First-principles data

Within TPSSh, cotunnite-type CaH2 is found to have a calculated smallest direct gap of 4.807 eV. Ge3S2Te4 (space group P3m1) was studied in HSE06, where its calculated band gap equals 0.0 eV. CdCr2TiO6 (space group R3) was studied in r2SCAN, where its elastic constant C33 equals 268.9 GPa, its elastic constant C44 equals 89.36 GPa, its largest spin moment on one atom equals 2.599 μB, its Poisson's ratio (Hill average) equals 0.314, its longitudinal speed of sound in a polycrystal equals 7.511 km/s and its transverse speed of sound in a polycrystal equals 3.915 km/s. BaLaFeSnO6 (space group Pc) (spins alternating (001) planes) was studied in TASK, where its net moment equals 0.0 μB per atom. InAlB2As4 (space group I-42m) was studied in LAK, where its volume equals 20 Å³ per atom. Within HSE06, Mg3NbAu4 (space group P4/mmm) is found to have a density of states within about 0.2 eV of the Fermi level of 0.361 states/eV per atom. Within r2SCAN, La2PdZnAs2O2 (space group P-4m2) is found to have an energy of formation of -2.1 eV per atom. Within HSE06, CoTeBr (space group P2_1/m) is found to have a calculated smallest direct gap of 1.616 eV. Ti3PtS6Se2 (space group P3m1) was studied in r2SCAN+D3(BJ), where its density of states within about 0.4 eV of the Fermi level equals 0.239 states/eV per atom. Within PBEsol, Y2Pt3PdSn2 (space group P3m1) is found to have a lowest optical phonon at the zone centre (negative if imaginary) of 58.99 cm⁻¹. Li2MgSnSe4 (space group I-4) was studied in r2SCAN, where its energy of formation equals -1.1 eV per atom. Within r2SCAN, Ti3MnPd4 (space group P4/mmm) (-0.8% biaxial strain in the (001) plane) is found to have a calculated band gap of 0.0 eV. LaZnAl (space group P6_3mc) (+3.38% shear strain between [11-20] and [1-100]) was studied in HSE06, where its calculated band gap equals 0.0 eV. Within rVV10, ScBi4Se7 (space group P-3m1) is found to have a density of states within about 0.4 eV of the Fermi level of 0.542 states/eV per atom. Within r2SCAN, Be2CuScTe4 (space group Aem2) is found to have an energy relative to the I-42m order of -1.080 meV/atom. Fe12Mn3Ni (space group Pm-3m) was studied in SOGGA, where its density of states within about 0.4 eV of the Fermi level equals 1.225 states/eV per atom, its spin polarisation near the Fermi level equals 23.20 % and its largest spin moment on one atom equals 2.146 μB.